WSi₂ (I4/mmm, #139), aluminum impurity atoms dissolved, rich limits from the elemental reference phases or the onset of spontaneous vacancy formation, neglecting secondary compound phases; optB86b-vdW on r2SCAN geometries (remark: the same calculation in r2SCAN missed its lab check; may not be converged with the cell's size; this route is in doubt); equilibrium activation energy for diffusion by the Si vacancy mechanism, relative to its most stable site (W-rich limit) 2.23 eV; equilibrium Ea for Si-vacancy-assisted diffusion from the ground-state site, Si-rich 2.69 eV
TaSi₂ (P6₂22, #180), copper impurity atoms dissolved, rich limits from the elemental reference phases or the onset of spontaneous vacancy formation, neglecting secondary compound phases; PBEsol on r2SCAN geometries (remark: the same calculation in r2SCAN missed its lab check); equilibrium activation energy for diffusion by the Si vacancy mechanism, relative to its most stable site (Ta-rich limit) 2.61 eV; equilibrium Ea for Si-vacancy-assisted diffusion from the ground-state site, Si-rich 3.49 eV